Computed values

According to DFT (PBEsol), Lu2TaNbO8 in Immm (remark: doubtful: the cell and its end members may not have kept one structure) has an alloy formation enthalpy from the Cmmm parent compounds LuTaO4 and LuNbO4 of -0.012 meV atom⁻¹.